Simulation summary

compound & symmetry & case & method & electron affinity [eV] \\
\hline
BiIn$_3$Te$_6$ & - & nanosheet & DFT (LDA) & 4.57 \\
monoclinic CsRb$_2$LaF$_6$ & C2/m & (010)-oriented surface, 7.0 Å thick & r2SCAN+SOC & 0.77 \\